Computed values

Calculations on CdMg2S3SeZn (Cm) with PBEsol yield a cell volume per atom of 23 Å3/atom.
With PBEsol, we obtain for cesium indium sulfide (CsInS2) (C2/c) an average electronic part of the relative permittivity of 3.966 and a mean long-wavelength refractive index of 1.992.